Simulation summary

Li2AgSb (Fm-3m); r2SCAN+rVV10; net magnetization 0.0 μB per atom